{"formula": "loss of one H atom from adsorbed Ir(CH2CHCH2)3 to the Ir(111) surface, leaving Ir(CH2CHCH2)2(CH2CHCH)* and H*, at a NH precoverage of 3.7 per nm²", "case": "lateral cell area: 1.61 nm²", "xc": "RPBE//rev-vdW-DF2", "remark": "the layer rearranges into a lower form than its reference; counts from the reactant's rearranged layer; the top may be too high, as its layer is in a higher form than the reactant's; the search may have missed a lower arrangement of the layer; the barrier may be far too high, as the top wasn't joined to the reactant; the barrier may be too low, as DFT didn't follow the whole path; no saddle, as the path falls straight to the products; the reactant is unbound in this method, so this means little", "energy of the highest point on the proposed path relative to the adsorbed reactant [eV]": 1.54}
{"formula": "isolated W adatom on Ru(0001) covered with 0.25 ML of N", "xc": "DFT (PBEsol)", "remark": "not checked against measurements; the added element's arrangement is assumed", "ΔE_hop, easy direction [eV]": 0.796}
{"formula": "additional O atom in a-W36Si14N50", "case": "in one cell, at the most stable site, with nearby atoms Si 1.67, W 2.20, W 2.51, W 2.58 Å away", "xc": "r2SCAN meta-GGA", "remark": "a learned potential made the glass", "frequency of the lowest of three localized O vibrations with the host held fixed [1/cm]": 326, "intermediate of the three vibrational eigenfrequencies of the O atom in a static host [1/cm]": 361, "highest of the three O vibrational frequencies with host atoms fixed [1/cm]": 650}
{"formula": "Cu", "sg": "Fm-3m", "case": "Bi on Cu's site", "xc": "PBEsol on r²SCAN geometries", "remark": "not checked against measurements", "heat of solution of Bi from bulk bismuth [eV]": 1.84}
{"formula": "α-quartz SiO2(0001) with a geminal silanol surface concentration of 9.7 × 10¹⁴ cm⁻²", "case": "surface O atom (bonded to H and Si, and to B of the adsorbate; donating an H bond to O; 0.2 Å below the adsorbate-free surface's top heavy atom) beside intact adsorbed BH3, coverage 0.70 × 10¹⁴ cm⁻²", "xc": "r²SCAN on r²SCAN+rVV10 geometries", "ground-state Bader charge of O [e]": -1.55, "atoms-in-molecules (AIM) charge on O with the core vacancy present and its charge counted [e]": -0.92}
{"formula": "ordered Ga0.25Al0.75P", "sg": "P-43m", "case": "substitutional potassium impurity at the gallium site, alloy with ordered site occupancies", "xc": "r²SCAN with HSE06 band edges + a polaron self-interaction correction", "remark": "a charge may not be stable", "no-phonon line energy for electron trapping by the defect in charge state -1 [eV]": 0.84, "reorganization energy for electron capture by the q = -1 defect [eV]": 0.19, "average phonon energy ⟨ħω⟩ for electron trapping at a defect of charge -1 [meV]": 42, "lower limit of the Huang-Rhys parameter for electron capture at q = -1": 4.7, "classical electron capture barrier for charge state -1 [eV]": 0.54, "PL band width W(300 K) for electron capture by the -1 state [eV]": 0.26}
{"formula": "Ni diffusion along the Σ5 (210)[001] symmetric tilt grain boundary in fcc Rh", "xc": "r2SCAN meta-GGA", "remark": "this method missed its lab check", "activation energy for diffusion along [001] (including any defect formation energy) [eV]": 1.51, "activation energy for diffusion along [1-20] (including any defect formation energy) [eV]": 2.15, "activation energy in the easiest direction minus the bulk value [eV]": -1.92, "Ea,gb(min) − Ea,bulk + ΔE_seg [eV]": -2.11}
{"formula": "gas-phase reaction BH2N(C(CH3)(NCH3))(CH3) → BHN(C(CH3)(NCH3))(CH3) + H", "xc": "a collision-limit estimate on CCSD(T)//PBE0-D3(BJ) with Lindemann falloff", "remark": "not checked against measurements", "lg(k_upper / s⁻¹) at 300 °C, 100 Pa of N2": -15.3}
{"formula": "Ag", "sg": "Fm-3m", "case": "pure shear stress on the (110) plane in the [001] direction", "xc": "r2SCAN meta-GGA", "ε⊥ (normal to the slip plane) at shear strain γ = 1.4% [%]": 0.0, "ε⊥ (normal to the slip plane) at shear strain γ = 3.5% [%]": -0.1, "ε⊥ (normal to the slip plane) at shear strain γ = 7% [%]": -0.3, "ε⊥ (normal to the slip plane) at shear strain γ = 10.5% [%]": -0.7, "ε⊥ (normal to the slip plane) at shear strain γ = 14% [%]": -1.2}
{"formula": "bare rutile GeO2(110)", "case": "ordered monolayer of the thiol C4H10S (R-SH → RS* + H*, R = butyl, H* on a surface anion)", "xc": "r²SCAN+rVV10 on rev-vdW-DF2 geometries", "remark": "this kind of calculation missed its lab check; sensitive to the slab's thickness; at one density or more, not every molecule is bonded to the surface; at one density or more, protons moved, so the layer isn't quite the equation's product", "grafting density giving the lowest per-molecule energy (of 2.8, 3.74 and 4.2) [molecules/nm²]": 2.80}
{"formula": "wurtzite InN", "sg": "P63mc", "case": "substitutional arsenic impurity at the nitrogen site, electrically neutral", "xc": "HSE06 hybrid DFT", "As self-force constant (same in all directions) [eV/Å²]": 15.0}
{"formula": "β-Ga2O3", "sg": "C2/m", "case": "Ca on Ga's site next to interstitial Li, in its lowest form at each charge", "xc": "HSEsol", "remark": "not checked against measurements", "relaxation volume in charge state 0 [Å³]": 18.0, "strain derivative of the formation energy in charge state 0 under tensile biaxial strain in the (001) plane [meV/%]": -393, "∂E_form/∂ε for [100] uniaxial loading with free lateral relaxation, tensile strain positive, charge 0 [meV/%]": -157}
{"formula": "C_O + H near the interface of amorphous Al2O3 on amorphous In3GaZn2O8", "case": "0.3 Å from interface 1 on the amorphous Al2O3 side", "xc": "HSE06 hybrid DFT", "remark": "one site in one model", "net magnetic moment (spin only) in charge state 0 [μB]": 1, "peak single-atom spin from Hirshfeld population analysis, on C, in the 0 charge state [μB]": 0.54}
{"formula": "an intermediate of the gas-phase oxygen transfer Ir(CH2CHCH2)(CO)3 + N2O → IrO(CH2CHCH2)(CO)3 + N2", "case": "singlet, in which the incoming O or N is bound to a CO's carbon", "xc": "ωB97M-V//ωB97X-D3(BJ)", "remark": "not checked against measurements", "H − H(separated reactants) at 298 K [kJ mol⁻¹]": -222.7}
{"formula": "zinc sulfide ZnS", "sg": "F-43m", "case": "Li_Zn at the (111) intrinsic stacking fault, defect charge of -1", "xc": "PBEsol on r²SCAN geometries", "remark": "not checked against measurements", "dopant segregation energy at the site closest to the fault plane, taken from the side of the polar fault with the lower dopant energy, negative values meaning segregation is favored [eV]": 0.005, "minimum segregation energy over sites near the planar fault, for the side of the polar fault on which the defect has the lower energy, negative if bound to the fault [eV]": -0.003}
{"formula": "zinc-blende SeZn", "sg": "F-43m", "case": "defect pair of a substitutional lithium impurity at the zinc site and a selenium-site vacancy, charge +1, C3v symmetry, local vibrational mode: the only one, 2-fold degenerate", "xc": "r2SCAN meta-GGA", "remark": "the structure may be metastable in r2SCAN", "harmonic vibrational wavenumber [1/cm]": 435, "harmonic mode frequency ω (64-site supercell, Brillouin zone sampled at one point) [1/cm]": 436, "harmonic vibrational wavenumber after ⁷Li → ⁶Li substitution of the defect Li atom [1/cm]": 467}
{"formula": "CSi", "sg": "P63mc", "case": "C_Si at the Si core of the basal-plane 90° Shockley partial dislocation, 4H polytype, Burgers vector 1/3⟨1-100⟩, line along ⟨11-20⟩, glide plane (0001), core structure: glide set, with the single-period reconstruction, one defect per 12.3 Å of line", "xc": "r2SCAN meta-GGA", "remark": "not checked against measurements", "ε(+2/+1) − E_VBM,bulk at the core [eV]": 0.71, "ε(+1/0) − E_VBM,bulk at the core [eV]": 1.21}
{"formula": "parallel bilayer of GaSe-type AlSe on ZrS2 with its upper layer shifted 5/12 of the cell's long diagonal from AbC CaaC stacking", "case": "bottom-to-top lettering, capital letters mark anions, one common strained lattice for all layers, AbC AbbA registry at 1/3", "xc": "r²SCAN+rVV10", "remark": "not checked against measurements", "energy relative to AbC AbbA stacking [meV per unit cell]": 9.12, "spacing of the atomic planes bounding the van der Waals gap [Å]": 3.230, "electrostatic potential difference (vacuum above minus vacuum below) [mV]": 101.7}
{"formula": "one F atom on free-standing monolayer h-BN with a 21.8° tilt boundary of pentagons and heptagons, with N-N bonds", "case": "the relaxed defect's two sides differ, and one is called the upper", "xc": "transition-state theory on rev-vdW-DF2 on r²SCAN+rVV10 geometries", "remark": "not checked against measurements; bonds of the sheet break open; the atom probably desorbs more easily than it passes; rough, by a factor of ten or more; no tunnelling", "log10 of the penetration rate constant in s⁻¹ from the landing site when arriving from above, 25 °C": -56.7, "log10 of the penetration rate constant in s⁻¹ from the landing site when arriving from above, 400 °C": -18.1}
{"formula": "gaseous CoH(cod)", "case": "name: (1,5-cyclooctadiene)hydridocobalt", "xc": "ωB97M-V//ωB97X-D3(BJ)", "remark": "not checked against measurements; a ground state's spin is unsure", "IE_v [eV]": 6.63}
{"formula": "Cu(acac)2 adsorbed on Al-terminated θ-CuAl2(001) precovered with 15.9 Al per nm²", "case": "1.83 nm² cell, acac: acetylacetonate", "xc": "optB88-vdW//rev-vdW-DF2", "remark": "the same calculation in rev-vdW-DF2 missed its lab check on clean surfaces; a bond is so stretched that an adsorbate may be little more than its pieces; an adsorbed state may be short-lived; it may split as it lands; the surface itself rearranges; the clean surface was searched harder than the layer", "shift in adsorption energy vs. the clean surface (positive if weaker) [eV]": 0.43}
{"formula": "amorphous gallium-zinc oxide (1:1 Ga:Zn)", "case": "O atom (bonded to 1 Ga and 2 Zn; 3.11 Å from the defect) at an O vacancy with one H 4.0 Å away (charge -1; as H on metal; the missing O was bonded to 2 Ga and 2 Zn; the metals nearest to the vacant site are Ga at 1.3 Å, Zn at 1.8 Å, Zn at 2.1 Å, Zn at 3.2 Å and Zn at 3.4 Å)", "xc": "LAK on r²SCAN geometries", "remark": "such values missed their lab check; a learned potential made the glass; metals trap two of the electrons", "C_Q (e²qQ/h) of ¹⁷O [MHz]": 4.41}
{"formula": "SiH2Cl2 adsorbed on hydroxylated MgO(111), with 13.1 bridging OH per nm²", "case": "intact molecule, surface coverage 1.09 nm^-2", "xc": "r²SCAN+rVV10", "remark": "at best metastable, as a reacted form is lower in r2SCAN+rVV10; a bond of the surface opens", "deformation energy of the surface [eV]": 1.74, "adsorbate preparation energy [eV]": 3.31, "interaction energy between the distorted adsorbate and distorted surface [eV]": -5.88, "dispersion component of the adsorption energy from the nonlocal correlation functional [eV]": -0.29, "ZPE change on adsorption [eV]": 0.04, "maximum adsorbate vibrational wavenumber (harmonic approximation) [1/cm]": 2280}
{"formula": "ordered GeSe0.25S0.75", "sg": "P-1", "case": "substitutional rhodium impurity at the germanium site, at the 2i position of the ordered alloy, a site surrounded by 2 S and 1 Se atoms at 2.48 Å on average", "xc": "HSE06 hybrid DFT", "distance between Rh and its nearest neighbor S in the +1 charge state [Å]": 2.37, "distance of the Rh atom from the lattice site, charge +1 [Å]": 0.87, "distance between Rh and its nearest neighbor S in the 0 charge state [Å]": 2.36, "distance of the Rh atom from the lattice site, charge 0 [Å]": 0.85, "distance between Rh and its nearest neighbor S in the -1 charge state [Å]": 2.34, "distance of the Rh atom from the lattice site, charge -1 [Å]": 0.93}
{"formula": "reaction Hf(NH2)CpCl* → Hf(NH2)Cl* + (Cp)* on Hf/N-terminated HfN(100)", "xc": "harmonic transition-state theory on r²SCAN+rVV10//rev-vdW-DF2", "remark": "the same calculation in rev-vdW-DF2 missed its lab check on barriers; a much lower path may exist", "log10 k_fwd (s⁻¹) at 200 °C": -1.2, "log10 k_fwd (s⁻¹) at 300 °C": 1.3, "log10 k_fwd (s⁻¹) at 400 °C": 3.0, "300 °C reverse rate constant per site at unit coverages, log10(k/s⁻¹)": 3.3}
{"formula": "interfacial Zn in the Ir(111)/Ti-TiN(111) coincidence interface (Ti-terminated TiN)", "case": "one solute atom per 1.02 nm², with TiN strained 0.8% and 0.8% to fit a 16:13 surface-cell match at 13.9° rotation", "xc": "r2SCAN meta-GGA", "remark": "not checked against measurements; an idealized interface, with no sites tried inside the TiN; the conductor would break within itself first", "surface segregation energy, substitutional solute in bulk Ir to the Ir fracture surface, negative if bound [eV]": -0.84}
{"formula": "free-standing rutile (P42/mnm) TiO2(110) slab with 6 cation layers", "case": "2×1 in-plane supercell, bare slab, 2 Gd replacing Ti plus 1 O vacancy in a 38 Å² cell, dopants in the topmost cation layer", "xc": "r²SCAN+rVV10", "remark": "not checked against measurements; includes a lasting rearrangement of the host; the k-mesh can miss a band edge; 4f levels left out", "IE (dopant-side face) [eV]": 7.10, "ionisation energy of the far face [eV]": 7.59, "electron affinity Eea of the film face nearer the dopant atoms [eV]": 4.84, "electron affinity (EA) at the face farther from the dopants [eV]": 5.32, "calculated energy gap (counting any surface states) [eV]": 2.26}
{"formula": "amorphous indium-zinc oxide (1:1 In:Zn)", "case": "O atom (neighbours Zn at 1.95 Å (which has 4 O), In at 2.07 Å (5 O), In at 2.13 Å (5 O); 3.56 Å from the defect) at an O vacancy (charge 0; the missing O was bonded to 1 In and 3 Zn; nearest metals In at 1.5 Å, Zn at 1.9 Å, Zn at 2.2 Å, Zn at 2.9 Å and Zn at 3.3 Å), smeared by 1 eV, energy axis anchored to the peak position measured for ZnO", "xc": "r²SCAN with half a core hole", "remark": "such values missed their lab check; a learned potential made the glass", "E_onset (O K-edge, σ = 0.25 Mb) [eV]": 530.80, "centre of gravity of the oxygen K-edge X-ray absorption spectrum over 528–548 eV [eV]": 538.52, "O K-edge XANES peak energy (peak 1 of 3) [eV]": 533.6, "absorption peak position E_peak at the O K edge (peak 2 of 3) [eV]": 537.3, "E_peak (O K-edge absorption, peak 3 of 3) [eV]": 546.3}
{"formula": "amorphous hydrogenated silicon-rich nitride (SiN:H) with 13 atomic percent hydrogen (simulation cell Si52N56H16)", "case": "reaction Si-H + NH3 → Si-NH2 + H2 of one molecule with one Si-H bond, at one 1.48 Å bond picked for a low transition state, with the attacked Si bonded to 1 H and 3 N, and the leaving H to 1 Si, in the product", "xc": "r²SCAN+rVV10", "remark": "the glass is a bond-switching model", "distance from the molecule-derived N to the attacked Si site [Å]": 1.71}
{"formula": "gaseous Ir(OH)3", "case": "name: trihydroxoiridium", "xc": "binary-encounter-Bethe (BEB) theory on G0W0 levels//ωB97X-D3(BJ)", "remark": "not checked against measurements", "total electron-impact ionization cross section at 70 eV [Å²]": 12.9, "total electron-impact ionization cross section at 100 eV [Å²]": 12.9, "total electron-impact ionization cross section at 200 eV [Å²]": 10.7, "total electron-impact ionization cross section at 500 eV [Å²]": 6.60, "total electron-impact ionization cross section at 1000 eV [Å²]": 4.07}
{"formula": "ferroelectric orthorhombic HfO2", "case": "defect pair of a substitutional carbon impurity at the oxygen site and a substitutional silicon impurity at the hafnium site, charge +1, at a 4-fold site of O, C1 symmetry, atom: the defect's Si, with 3 O and 1 C as neighbours", "xc": "r2SCAN meta-GGA", "single-atom spring constant k_max along the stiffest direction with all other atoms clamped [eV/Å²]": 40.9, "on-site IFC (intermediate axis, other atoms fixed) [eV/Å²]": 38.2, "lowest eigenvalue of the single-atom Hessian (all other atoms frozen) [eV/Å²]": 27.8}
{"formula": "bilayer of GaSe-type Ga2SeTe (Se-Ga-Ga-Te from the bottom) on SnSe2 in AbC AbbA stacking", "case": "sites labeled bottom to top, uppercase for anions and lowercase for cations, strained to the same lattice parameter", "xc": "HSE06-D3(BJ) on r²SCAN+rVV10 geometries", "remark": "not checked against measurements", "electrostatic potential difference (vacuum above minus vacuum below) [mV]": 377.9}